Computed values

With transition-state theory on r2SCAN+rVV10, we obtain for the reaction C5H13O2Si* + H* → C3H8 + C2H6O2Si* at a full inhibitor layer of trimethoxy(propyl)silane (bound by Si(nPr)(OMe)3 + H* → SiC5H13O2* + CH4O; 1.6 per nm²) on amorphous Ta₂O₅ film surface with an areal OH density of 4.7/nm² (supercell area of 1.27 nm²) (remark: this method missed its lab check on layers' densities and losses; one patch of a glass that a learned potential made; the slab has a lower form; with estimated vibrations) a log10 of the forward Arrhenius prefactor in s⁻¹ at 250 °C of 13.2 and a log10(k_f/s⁻¹) at 250 °C of -3.7.
Calculations on the reaction C6H13S* → C6H12 + S* + H* at a full inhibitor layer of hexanethiol (bound by HexSH + OH* → C6H13S* + H2O; 4.2 per nm²) on amorphous HfO₂ film surface with an areal OH density of 6.7/nm² (supercell area of 1.19 nm²) with transition-state theory on r2SCAN+rVV10 (remark: this method missed its lab check on layers' densities and losses; one patch of a glass that a learned potential made; with estimated vibrations) yield a log10 of the forward Arrhenius prefactor in s⁻¹ at 250 °C of 12.9 and a log10(k_f/s⁻¹) at 250 °C of -6.6.
Calculations on the reaction C2H3O2* → C2H3O* + O* at a full inhibitor layer of acetic acid (bound by AcOH → C2H3O2* + ½ H2; 7.6 per nm²) on clean Ru(0001) surface (supercell area of 1.57 nm²) with transition-state theory on r2SCAN+rVV10 (remark: this method missed its lab check on layers' densities and losses; other bonds change too) yield a log10 of the forward Arrhenius prefactor in s⁻¹ at 250 °C of 13.4 and a log10(k_f/s⁻¹) at 250 °C of -12.9.
With transition-state theory on r2SCAN+rVV10, we obtain for the reaction C3H7Cl2Si* + H* → C3H8 + Cl2Si* at a full inhibitor layer of trichloro(propyl)silane (bound by Si(nPr)Cl3 + H* → SiC3H7Cl2* + HCl; 2.7 per nm²) on amorphous Al₂O₃ film surface with an areal OH density of 7.2/nm² (supercell area of 1.11 nm²) (remark: this method missed its lab check on layers' densities and losses; a lower path may exist; one patch of a glass that a learned potential made; the saddle may be that of another motion; the slab has a lower form; with estimated vibrations) a log10 of the forward Arrhenius prefactor in s⁻¹ at 250 °C of 12.4 and a log10(k_f/s⁻¹) at 250 °C of -9.7.
Calculations on the reaction CH3SO3* → CH3* + SO2* + O* at a full inhibitor layer of methanesulfonic acid (bound by MeSO3H → CH3SO3* + ½ H2; 6.1 per nm²) on clean W(110) surface (supercell area of 1.48 nm²) with transition-state theory on r2SCAN+rVV10 (remark: this method missed its lab check on layers' densities and losses; other bonds change too; with estimated vibrations) yield a log10 of the forward Arrhenius prefactor in s⁻¹ at 250 °C of 13.9 and a log10(k_f/s⁻¹) at 250 °C of -1.1.
With transition-state theory on r2SCAN+rVV10, we obtain for the reaction C4H10O3P* → C4H9* + HO3P* at a full inhibitor layer of butylphosphonic acid (bound by BuPO3H2 → PC4H10O3* + ½ H2; 5.9 per nm²) on clean Mo(110) surface (supercell area of 1.54 nm²) (remark: this method missed its lab check on layers' densities and losses; a lower path may exist; a structure isn't fully relaxed; other bonds change too; with estimated vibrations) a log10 of the forward Arrhenius prefactor in s⁻¹ at 250 °C of 13.4 and a log10(k_f/s⁻¹) at 250 °C of -41.0.